DFT results

At the DFT-r2SCAN level, alpha-cristobalite SiO2 shows a Bader volume averaged over Si sites of 2.7 Å³ and a Bader volume averaged over O sites of 19.1 Å³.
At the DFT-r2SCAN level, orthorhombic TiInBi intermetallic (space group No. 70) shows a Bader volume averaged over Ti sites of 13.2 Å³, a Bader volume averaged over In sites of 27.1 Å³ and a Bader volume averaged over Bi sites of 31.2 Å³.
According to DFT-r2SCAN, Mg14CrSb (space group P-6m2) has a Bader volume averaged over Mg sites of 13.2 Å³, a Bader volume averaged over Cr sites of 55.7 Å³ and a Bader volume averaged over Sb sites of 50.3 Å³.
At the r²SCAN+U level, triclinic CuCd2P2O8 (space group No. 2) shows a Bader volume averaged over Cu sites of 11.4 Å³, a Bader volume averaged over Cd sites of 15.3 Å³, a Bader volume averaged over P sites of 2.8 Å³ and a Bader volume averaged over O sites of 14.5 Å³.
At the r²SCAN+rVV10 level, monoclinic Rb2MgZr2Se6 (rubidium magnesium zirconium selenide) (space group No. 12) shows a Bader volume averaged over Rb sites of 28.4 Å³, a Bader volume averaged over Mg sites of 6.1 Å³, a Bader volume averaged over Zr sites of 13.4 Å³ and a Bader volume averaged over Se sites of 36.4 Å³.
According to r²SCAN+rVV10, monoclinic KAgPaSe4 (potassium silver protactinium selenide) (space group No. 11) has a Bader volume averaged over K sites of 21.6 Å³, a Bader volume averaged over Ag sites of 21.3 Å³, a Bader volume averaged over Pa sites of 19.9 Å³ and a Bader volume averaged over Se sites of 30.1 Å³.
According to DFT-r2SCAN, rhombohedral MoPd2Au intermetallic (space group No. 160) has a Bader volume averaged over Mo sites of 14.1 Å³, a Bader volume averaged over Pd sites of 15.6 Å³ and a Bader volume averaged over Au sites of 17.5 Å³.
At the r²SCAN+rVV10 level, La3ScSe6 (space group Pnnm) shows a Bader volume averaged over La sites of 21.4 Å³, a Bader volume averaged over Sc sites of 10.9 Å³ and a Bader volume averaged over Se sites of 31.4 Å³.
At the r²SCAN+U+rVV10 level, triclinic MnTlGe2Br8 (space group No. 2) shows a Bader volume averaged over Tl sites of 33.2 Å³, a Bader volume averaged over Mn sites of 11.0 Å³, a Bader volume averaged over Ge sites of 20.8 Å³ and a Bader volume averaged over Br sites of 35.0 Å³.
At the r²SCAN+rVV10 level, rhombohedral KNaBr2 (potassium sodium bromide) (space group No. 166) shows a Bader volume averaged over K sites of 21.2 Å³, a Bader volume averaged over Na sites of 9.9 Å³ and a Bader volume averaged over Br sites of 44.6 Å³.
At the r²SCAN+rVV10 level, orthorhombic K2Cu2Te5 (potassium copper telluride) (space group No. 63) shows a Bader volume averaged over K sites of 21.0 Å³, a Bader volume averaged over Cu sites of 15.2 Å³ and a Bader volume averaged over Te sites of 37.7 Å³.
According to DFT-r2SCAN, monoclinic IrAgCl2F4 (space group No. 12) has a Bader volume averaged over Ag sites of 19.4 Å³, a Bader volume averaged over Ir sites of 12.0 Å³, a Bader volume averaged over Cl sites of 24.6 Å³ and a Bader volume averaged over F sites of 13.9 Å³.
At the DFT-r2SCAN level, tetragonal LaAgGa3 intermetallic (space group No. 119) shows a Bader volume averaged over La sites of 23.2 Å³, a Bader volume averaged over Ag sites of 21.3 Å³ and a Bader volume averaged over Ga sites of 19.2 Å³.
According to DFT-r2SCAN, monoclinic GaP2O6F (space group No. 15) has a Bader volume averaged over Ga sites of 6.9 Å³, a Bader volume averaged over P sites of 2.8 Å³, a Bader volume averaged over O sites of 15.6 Å³ and a Bader volume averaged over F sites of 17.1 Å³.
At the r²SCAN+U+rVV10 level, monoclinic SrCo2Br6 (strontium cobalt bromide) (space group No. 15) shows a Bader volume averaged over Sr sites of 19.7 Å³, a Bader volume averaged over Co sites of 14.1 Å³ and a Bader volume averaged over Br sites of 37.5 Å³.
According to DFT-r2SCAN, triclinic Na2GeOsO6 (space group No. 1) has a Bader volume averaged over Na sites of 8.2 Å³, a Bader volume averaged over Ge sites of 6.4 Å³, a Bader volume averaged over Os sites of 10.4 Å³ and a Bader volume averaged over O sites of 14.3 Å³.
At the r²SCAN+rVV10 level, Li2PbGeTe4 (space group Cm) shows a Bader volume averaged over Li sites of 4.2 Å³, a Bader volume averaged over Pb sites of 29.8 Å³, a Bader volume averaged over Ge sites of 19.1 Å³ and a Bader volume averaged over Te sites of 45.8 Å³.
At the DFT-r2SCAN level, Sc8Ru2Sn (space group Imm2) shows a Bader volume averaged over Sc sites of 13.7 Å³, a Bader volume averaged over Ru sites of 41.8 Å³ and a Bader volume averaged over Sn sites of 41.6 Å³.
According to DFT-r2SCAN, orthorhombic MgInGaS4 (magnesium indium gallium sulfide) (space group No. 74) has a Bader volume averaged over Mg sites of 5.6 Å³, a Bader volume averaged over In sites of 14.6 Å³, a Bader volume averaged over Ga sites of 13.2 Å³ and a Bader volume averaged over S sites of 27.6 Å³.
According to DFT-r2SCAN, Ba4AgAu3 (space group Pmm2) has a Bader volume averaged over Ba sites of 31.0 Å³, a Bader volume averaged over Ag sites of 36.1 Å³ and a Bader volume averaged over Au sites of 38.1 Å³.
At the r²SCAN+rVV10 level, hexagonal Ba3V2S7 (barium vanadium sulfide) (space group No. 173) shows a Bader volume averaged over Ba sites of 26.8 Å³, a Bader volume averaged over V sites of 9.7 Å³ and a Bader volume averaged over S sites of 31.1 Å³.
At the DFT-r2SCAN level, tetragonal YOF shows a Bader volume averaged over Y sites of 13.0 Å³, a Bader volume averaged over O sites of 12.7 Å³ and a Bader volume averaged over F sites of 15.4 Å³.
At the DFT-r2SCAN level, Ca2Ni4Ga3Ge (space group P-4m2) shows a Bader volume averaged over Ca sites of 13.2 Å³, a Bader volume averaged over Ni sites of 16.6 Å³, a Bader volume averaged over Ga sites of 17.3 Å³ and a Bader volume averaged over Ge sites of 18.9 Å³.
According to DFT-r2SCAN, orthorhombic Al3Ir2NiZrSc2 (space group No. 38) has a Bader volume averaged over Sc sites of 10.4 Å³, a Bader volume averaged over Zr sites of 13.5 Å³, a Bader volume averaged over Ni sites of 26.1 Å³, a Bader volume averaged over Ir sites of 30.2 Å³ and a Bader volume averaged over Al sites of 9.5 Å³.
At the DFT-r2SCAN level, orthorhombic CaLa6Mg5 intermetallic (space group No. 65) shows a Bader volume averaged over Ca sites of 19.6 Å³, a Bader volume averaged over La sites of 34.6 Å³ and a Bader volume averaged over Mg sites of 33.0 Å³.
At the r²SCAN+rVV10 level, monoclinic C14H15NO3 (space group No. 4) shows a Bader volume averaged over C sites of 9.5 Å³, a Bader volume averaged over H sites of 6.5 Å³, a Bader volume averaged over O sites of 16.4 Å³ and a Bader volume averaged over N sites of 10.4 Å³.
At the DFT-r2SCAN level, orthorhombic MgMnB4 (magnesium manganese boride) (space group No. 65) shows a Bader volume averaged over Mg sites of 5.0 Å³, a Bader volume averaged over Mn sites of 9.2 Å³ and a Bader volume averaged over B sites of 9.5 Å³.
According to r²SCAN+U, monoclinic NiLi2P2O7 (space group No. 4) has a Bader volume averaged over Li sites of 3.3 Å³, a Bader volume averaged over Ni sites of 9.0 Å³, a Bader volume averaged over P sites of 2.8 Å³ and a Bader volume averaged over O sites of 16.0 Å³.
At the DFT-r2SCAN level, orthorhombic Cu14AuSn intermetallic (space group No. 38) shows a Bader volume averaged over Cu sites of 12.0 Å³, a Bader volume averaged over Au sites of 18.0 Å³ and a Bader volume averaged over Sn sites of 15.8 Å³.
At the DFT-r2SCAN level, Ti6CoIr5 (space group Cmmm) shows a Bader volume averaged over Ti sites of 9.1 Å³, a Bader volume averaged over Co sites of 14.4 Å³ and a Bader volume averaged over Ir sites of 21.4 Å³.
At the DFT-r2SCAN level, monoclinic Ga2CaSiO6 (space group No. 15) shows a Bader volume averaged over Ca sites of 12.0 Å³, a Bader volume averaged over Ga sites of 9.2 Å³, a Bader volume averaged over Si sites of 2.7 Å³ and a Bader volume averaged over O sites of 15.6 Å³.
At the DFT-r2SCAN level, cubic PtCd4 intermetallic (space group No. 229) shows a Bader volume averaged over Pt sites of 23.9 Å³ and a Bader volume averaged over Cd sites of 24.2 Å³.